Computed values

According to r2SCAN+SOC, Au<sub>5</sub>In in P4/mmm has a formation energy per atom of -0.1 eV atom⁻¹.
At the r2SCAN level, GaRu<sub>2</sub>V in P4/mmm shows a formation energy per atom of -0.5 eV atom⁻¹.
According to HSE06, NbMoAl6 in P4/mmm has a formation energy per atom of -0.4 eV atom⁻¹.
At the WC level, La<sub>5</sub>O<sub>12</sub>Si<sub>2</sub> in C2/m (remark: doubtful: it includes the strain energy of another functional's geometry) shows a formation energy per atom of -3.2 eV atom⁻¹.
At the SevenNet-l3i5 (machine-learned potential) level, CsZnAlF6 in P312 shows a formation energy per atom of -3.1 eV atom⁻¹.
According to r2SCAN+rVV10, InNZr<sub>2</sub> in R-3m (remark: doubtful: it includes the strain energy of another functional's geometry) has a formation energy per atom of -1.3 eV atom⁻¹.
According to PET-OMat-S (machine-learned potential), AgNi in Pm-3m has a formation energy per atom of 0.3 eV atom⁻¹.
At the HSE06 level, GeNiY in P6<sub>3</sub>/mmc shows a formation energy per atom of -0.8 eV atom⁻¹.